Compound & Space group & Case & Theory & Remark & Result \\
\hline
(101)-oriented α-cristobalite SiO$_2$ with a single-silanol surface concentration of 4.9 × 10¹⁴ cm⁻² & - & C atom (in C6H19HfInN3O2; bonded to 3 H and N; 1.3 Å above the adsorbate-free surface's top heavy atom) of the adsorbed product of the step In-O-H* + Hf(NMe2)4 → In-O-Hf(NMe2)3* + HNMe2 (earlier: InMe3 binds at O-H and loses Me as CH4, then H2O replaces the grafted group's Me with OH, releasing CH4 (twice)), coverage 0.61 per nm² & PBEsol ΔSCF on r2SCAN+rVV10 geometries & not checked against measurements; the product may have lower forms & C 1s core-electron binding energy shift (ΔCEBE) relative to C coordinated by 3 H and one N in the free TDMAH molecule -0.13 eV \\
SiO2 on Si0.5Ge0.5(001) strained to Si & - & mean line of the regular O atoms inside the amorphous SiO2 in a stack & PBEsol on HSE06 geometries & one small model of the interface; the alloy is an ordered stand-in & std. dev. over atoms of the initial-state O 1s BE shift 0.15 eV \\
F⁻ formation from gaseous AlHF by electron-induced ion-pair dissociation, leaving AlH⁺ & - & - & PBE0-D3(BJ)//ωB97X-D3(BJ) & not checked against measurements & 0 K thermochemical limit for the reaction 10.17 eV \\
one Pt atom on substrate-free monolayer 1H-MoS$_2$ with an isolated O_S point defect in the top S sublayer & - & - & r2SCAN+rVV10 & not checked against measurements & penetration barrier from above, relative to the landing site 4.67 eV; bottom-to-top penetration barrier (E$_b$) from the as-landed adsorbed state 4.91 eV \\
pristine W(110) & - & ordered monolayer of the thiol C12H23F3S (R-SH → RS* + ½ H2, R = 12,12,12-trifluorododecyl), 3.54 molecules per nm², 1 per cell & optB88-vdW on rev-vdW-DF2 geometries & this kind of calculation missed its lab check; such changes were mostly too negative; noisy by about 0.05 eV & Φ$_{coated}$ − Φ$_{uncoated}$ -1.49 eV \\
gaseous Zr(OH)4 & - & name: tetrahydroxozirconium & binary-encounter-Bethe (BEB) theory on Hartree-Fock orbitals with an ωB97M-V threshold & not checked against measurements; Hartree-Fock's electronic state may differ from DFT's & total ionization cross section at an incident electron energy of 100 eV 11.4 Å²; total ionization cross section at an incident electron energy of 200 eV 9.79 Å²; total ionization cross section at an incident electron energy of 500 eV 6.11 Å²; total ionization cross section at an incident electron energy of 1000 eV 3.79 Å² \\
*CH$_2$C(C)CH$_2$ → *CH$_2$C(C)CH + *H on t-MoSi$_2$(112) (tetragonal phase, Si-terminated) & - & - & harmonic transition-state theory on rev-vdW-DF2 & this method missed its lab check on barriers; the surface itself rearranges & 200 °C forward rate constant, log10(k/s⁻¹) 0.3; 300 °C forward rate constant, log10(k/s⁻¹) 2.4; 400 °C forward rate constant, log10(k/s⁻¹) 3.8; log10 of the reverse rate constant in s⁻¹ at 300 °C, per site at unit coverages 0.6 \\
GaP & F-43m & Frank partial of interstitial type, Burgers vector 1/3⟨111⟩, line along ⟨110⟩, fault plane (111), lowest core structure found, dipole array with cores 19 Å apart & r2SCAN & the same calculation in HSE06 missed its lab check; the cell has little or no gap, so it may not be converged; bands overlap or are partly filled & energy of the highest occupied state above the bulk valence band maximum, taken over both cores, for a bulk band gap of 1.85 eV 0.76 eV; LUMO energy above the bulk valence-band edge, both cores considered, with a bulk bandgap of 1.85 eV 0.80 eV \\
bare Ru(0001) surface & - & reaction [C4H7O]* + HfCp(NMe2)3 → NMe2* + [C4H7O]Hf(C5H5)(NMe2)2* (HfCp(NMe2)3 = (cyclopentadienyl)tris(dimethylamido)hafnium) at a full inhibitor layer of butanal (bound by butanal → C4H7O* + ½ H2; 3.8 per nm²), 1.57 nm² cell, gas at 10 Pa & transition-state theory on r2SCAN+rVV10 & not checked against measurements; an unconfirmed saddle; with estimated vibrations & log10 of the prefactor of the reaction from the adsorbed state in s⁻¹ at 250 °C 8.4; decadic logarithm of the rate coefficient in s⁻¹ for reaction out of the adsorbed state at 250 °C -14.6 \\
a-InGaZnO$_4$ (6.9 OH/nm²) & - & reaction [C4H9S]* + Hf(NMe2)4 → NMe2* + [C4H9S]Hf(NMe2)3 (Hf(NMe2)4 = tetrakis(dimethylamido)hafnium) at a full inhibitor layer of butanethiol (bound by BuSH + OH* → C4H9S* + H2O; 5.2 per nm²), less one molecule per cell,, 1.16 nm² cell, gas at 10 Pa & transition-state theory on r2SCAN+rVV10 & not checked against measurements; from a constrained structure, not a true saddle; one patch of a glass that a learned potential made; the slab has a lower form; with estimated vibrations & log10 of the prefactor of the reaction from the adsorbed state in s⁻¹ at 250 °C 9.9; decadic logarithm of the rate coefficient in s⁻¹ for reaction out of the adsorbed state at 250 °C -4.8 \\
platinum & No. 225 & in shear on (001) along [110], other stresses relaxed & r2SCAN & a lower, probably false magnetic state was set aside; past the first instability in r2SCAN & length of the most stretched Pt–Pt bond at 7% shear strain 2.872 angstrom; length of the most stretched Pt–Pt bond at 10.5% shear strain 2.923 angstrom; length of the most stretched Pt–Pt bond at 11.4% shear strain 2.936 angstrom; length of the most stretched Pt–Pt bond at 12.2% shear strain 2.949 angstrom; length of the most stretched Pt–Pt bond at 14% shear strain 2.976 angstrom; length of the most stretched Pt–Pt bond at 15.8% shear strain 3.003 angstrom \\
amorphous Ga-Zn oxide (Ga:Zn = 1:1) & - & Zn atom (neighbours O at 1.95, 2.07, 2.28 and 2.48 Å; H at 1.59 Å; nearest metal Zn at 3.13 Å; 1.59 Å from the defect) at interstitial H (charge -1; as H on metal; nearest metals Zn at 1.6 Å, Ga at 2.6 Å, Zn at 2.6 Å, Zn at 3.0 Å and Ga at 3.1 Å) & LAK on r2SCAN geometries & such values missed their lab check; a learned potential made the glass; usually not the lowest form at this charge & ⁶⁷Zn C_Q 25.0 MHz; quadrupole asymmetry parameter η 0.75 \\
pair of neutral Ni and Cu atoms in vacuum & - & lowest electronic state found, head-on collision, by centre-of-mass energy & scalar-relativistic CCSD(T) & not checked against measurements; less sure, as one determinant describes the pair poorly & apsis of the collision at 30 eV 1.204 angstrom \\
a-Al$_2$O$_3$ (7.2 OH/nm²) & - & Mo(CO)6 adsorbed on a full inhibitor layer of 1-octanethiol (bound by OctSH + OH* → C8H17S* + H2O; 4.5 per nm²), less one molecule per cell,, 1.11 nm² cell & HSE06-D3(BJ)//r2SCAN+rVV10 & not checked against measurements; one patch of a glass that a learned potential made; the slab has a lower form & adsorption energy for molecular (undissociated) adsorption, negative if favourable -0.51 eV \\
an isolated pair of neutral Cl and Mn atoms & - & lowest electronic state found, relative to the separate atoms & scalar-relativistic Hartree-Fock & not checked against measurements & pair potential V(r) at r = 0.2 Å 8150.8 eV; pair potential V(r) at r = 0.25 Å 5166.0 eV; pair potential V(r) at r = 0.3 Å 3382.1 eV; pair potential V(r) at r = 0.35 Å 2304.8 eV; pair potential V(r) at r = 0.4 Å 1614.4 eV; pair potential V(r) at r = 0.45 Å 1160.2 eV \\
bare Mo(110) surface & - & dichlorobis(cyclopentadienyl)hafnium adsorbed, 1.12 nm² cell, gas at 10 Pa & transition-state theory on rev-vdW-DF2//r2SCAN+rVV10 & this method missed its lab check on desorption & log10 of the equilibrium fractional coverage by the intact molecule at 250 °C, ignoring reactions 0.0 \\